| Compound | Case | Theory | Remark | Segregation energy relative to a substitutional site in bulk Mo (negative = favorable segregation) [eV] |
|---|---|---|---|---|
| Cl-doped Σ13 (431)[-111] symmetric tilt grain boundary in bcc Mo | substituting for Mo 1.7 Å from the boundary plane, one solute atom per 1.01 nm² | DFT-r2SCAN | this method missed its lab check | -1.57 |